Computed values

DFT-r2SCAN gives tetragonal Na$_2$GeN$_2$ in I4/mmm, No. 139 (-1.5% isotropic strain within the (100) plane) a calculated electronic band gap of 0.80 eV.